Q: What does phonons alone in PBEsol, at 300 K give for Ti2NbBi [P4/mmm, #123]?
A: The electron mean free path at 300 K is 4.8 nm.

Q: What does phonons alone in PBEsol, at 300 K give for Nb2VB6 [P6/mmm]?
A: The electron mean free path at 300 K is 7.9 nm.